formula & symmetry & system & method & remark & result \\
\hline
H interstitial in 1:1:1 (In:Sn:Zn) amorphous In-Sn-Zn oxide & - & q = 0, H–Zn = 1.67 and 1.84 Å, nearest O at 2.38 Å from H & r²SCAN & a learned potential made the glass & H Bader charge -0.20 e \\
added hydrogen atom in amorphous W4N & - & individual cell, minimum-energy site, local environment: W at 1.89, 1.90, 1.94 Å & r²SCAN & a learned potential made the glass & net Bader charge of the hydrogen atom -0.48 e; approximate partial atomic volume of hydrogen 2.2 Å^3; maximum host-atom displacement (W atom) 0.13 Å \\
cobalt metal & #225 & interstitial H atom (H_{i}), 108-atom host supercell & r²SCAN & - & H Bader charge -0.33 e; minimum H-Co distance 1.80 Å; CN(H) 6; relaxation volume ΔV_rel 2.3 Å^3; mean diagonal elastic dipole component (P_11 + P_22 + P_33)/3 3.0 eV \\
indium monophosphide & #216 & H interstitial at the (111) CTB, ortho-twin, in the +1 charge state & r²SCAN (VASP) & a relaxation didn't converge & net atomic charge of H from Bader analysis, lowest-energy site in the fault -0.5 e; minimum H–P separation for the most stable site within the fault 1.421 Å; net atomic charge of H from Bader analysis, far from the fault -0.5 e; smallest hydrogen–phosphorus separation well away from the fault 1.419 Å \\
one H substituting for O in amorphous In-Si-Zn oxide (In:Si:Zn = 3:1:2) & - & q = 0, H–Zn = 1.72 Å, H–In = 2.22 Å, nearest O at 2.55 Å from H & r²SCAN & a learned potential made the glass & H Bader charge -0.44 e \\
V_O+H complex in a-InSnO with In:Sn = 1:1 & - & total charge 0, r(H–Sn) = 1.85 Å, r(H–In) = 2.01 and 2.42 Å, r_min(H···O) = 2.55 Å & r²SCAN & a learned potential made the glass & H Bader charge -0.47 e \\